{"compound": "monoclinic W₃TeS₅", "space_group": "#8", "method": "r2SCAN+rVV10", "net moment [μB per atom]": 0.0}
{"compound": "monoclinic Ba₄Sr₄Ca₄H₅F₁₉", "space_group": "#5", "method": "hybrid DFT (HSE06)", "net moment [μB per atom]": 0.0}
{"compound": "LaDyO2Cl2", "space_group": "Pmma", "method": "r2SCAN+rVV10", "remark": "4f moments left out", "net moment [μB per atom]": 0.0}
{"compound": "tetragonal CsTi₂Ta₂Ru₇Sb₆", "space_group": "#119", "method": "optB86b-vdW", "net moment [μB per atom]": 0.0}
{"compound": "Rb7Pb4O12", "space_group": "P-1", "method": "DFT (r2SCAN)", "remark": "the magnetic order is undecided", "net moment [μB per atom]": 0.0}
{"compound": "CsTa6Si6N15", "space_group": "P-62m", "method": "DFT (r2SCAN)", "remark": "the magnetic order is undecided", "net moment [μB per atom]": 0.0}
{"compound": "Nb", "space_group": "P6/mmm", "method": "DFT (r2SCAN)", "net moment [μB per atom]": 0.0}
{"compound": "LiAgF4", "space_group": "P21/c", "method": "r2SCAN+rVV10", "net moment [μB per atom]": 0.0}
{"compound": "monoclinic Ta₃Ni₅Sb₅", "space_group": "#5", "method": "DFT (r2SCAN)", "net moment [μB per atom]": 0.0}
{"compound": "K4HgCdTe2", "space_group": "R-3m", "method": "r2SCAN+rVV10", "net moment [μB per atom]": 0.0}
{"compound": "rhombohedral BaHgO₂", "space_group": "#166", "method": "DFT (r2SCAN)", "net moment [μB per atom]": 0.0}
{"compound": "monoclinic B₂ONH", "space_group": "#12", "method": "r2SCAN+rVV10", "net moment [μB per atom]": 0.0}